r²SCAN run on Ti6MnP2 [P-62m] finished: g(E_F) = 0.58 per eV per atom
r²SCAN run on W3Mo3Al2 [R32] finished: g(E_F) = 0.44 per eV per atom
r²SCAN run on Ru6SiP3 [P21/m] finished: g(E_F) = 0.63 per eV per atom
r²SCAN run on Mg2Rh5SnP2 [P4/mbm] finished: g(E_F) = 0.35 per eV per atom
r²SCAN run on CuAuGe [P4/nmm] finished: g(E_F) = 0.34 per eV per atom
r²SCAN run on Sr6In5Al [Cmmm] finished: g(E_F) = 0.51 per eV per atom
r²SCAN run on MnAuZn [P-62m] finished: g(E_F) = 0.40 per eV per atom
r²SCAN run on YZrPd2 [P4/mmm] finished: g(E_F) = 0.91 per eV per atom
r2SCAN+rVV10 run on Ba12Pt5As [C2/m] finished: g(E_F) = 0.68 per eV per atom
r²SCAN run on Ce2Zn5Sn [Cmcm] finished: g(E_F) = 0.59 per eV per atom
r²SCAN run on Ca2Au3 [Cmcm] finished: g(E_F) = 0.37 per eV per atom
r²SCAN run on Ca2NiPdN [P4/mmm] finished: g(E_F) = 0.36 per eV per atom
r²SCAN run on Fe5Co4 [I4/mmm] finished: g(E_F) = 0.43 per eV per atom
r²SCAN run on Sr3In3Al2 [Cmcm] finished: g(E_F) = 0.28 per eV per atom
r²SCAN run on Ti8AuSn2 [C2/m] finished: g(E_F) = 0.70 per eV per atom
r²SCAN run on zirconium (Zr) [P63/mmc] finished: g(E_F) = 1.46 per eV per atom
r²SCAN run on SrNi12B6 [R-3m] finished: g(E_F) = 0.47 per eV per atom
r²SCAN run on ScRhIrSn [I-4m2] finished: g(E_F) = 0.23 per eV per atom
r²SCAN run on YAu8Zn4 [I4/mmm] finished: g(E_F) = 0.32 per eV per atom
r²SCAN run on YSc2Al6 [P6/mmm] finished: g(E_F) = 0.35 per eV per atom
r²SCAN run on TcRh6Sn [P4/mmm] finished: g(E_F) = 0.65 per eV per atom
r2SCAN+U run on Ba2Co4O7Cl [P-1] finished: g(E_F) = 0.30 per eV per atom
r²SCAN run on Y2IrPdC [P4/mmm] finished: g(E_F) = 0.37 per eV per atom
r²SCAN run on FeRh2Pt9 [P4/mmm] finished: g(E_F) = 1.25 per eV per atom